| formula | case | theory | remark | surface reaction energy ΔE, each adsorbate in its own cell [eV] |
|---|---|---|---|---|
| splitting of an adsorbed H2 molecule into 2 H adatoms on Cl-precovered Ru(0001), Cl coverage 6.9 nm⁻² | lateral cell area: 1.02 nm² | optB88-vdW//rev-vdW-DF2 | not checked against measurements | -0.38 |